Within TASK on r2SCAN geometries, Si (Fd-3m) with V on 0.781% of the Si sites (3.9×10²⁰ cm⁻³) (periodic array of neutral dopants, at the undoped r2SCAN lattice, no spin-orbit coupling) (remark: not checked against measurements; its carriers are neither clearly free nor bound; the valence band edge is ill-defined) is found to have a Ē(V d, majority spin, VB) − E_VBM of -0.32 eV, a bottom of the majority-spin V d level in the valence band (above the valence band edge) of -0.47 eV, a top of the majority-spin V-d-derived valence-band states above the valence band maximum of -0.18 eV, a filling of the valence-band majority-spin V d level of 100 % and a share on V of the majority-spin V d level in the valence band of 72 %.